DFT results

β-silicon nitride, vacant Si site (Va(Si)), charge -4 by r2SCAN (remark: such values missed their lab check; the frozen core may make Si's shifts 10 to 20% too large) => initial-state Si 2p binding-energy shift from the perfect crystal (one atom 0.5 Å from the defect's centre) -2.86 eV, initial-state Si 2p binding-energy shift from the perfect crystal (one atom 2.7 Å from the defect's centre) -2.84 eV, initial-state Si 2p binding-energy shift from the perfect crystal (mean over 2 atoms 3.0 Å from the defect's centre) -1.71 eV, initial-state Si 2p binding-energy shift from the perfect crystal (mean over 2 atoms 3.1 Å from the defect's centre) -1.69 eV, initial-state Si 2p binding-energy shift from the perfect crystal (mean over 2 atoms 3.3 Å from the defect's centre) -2.71 eV, initial-state Si 2p binding-energy shift from the perfect crystal (one atom 3.4 Å from the defect's centre) -1.63 eV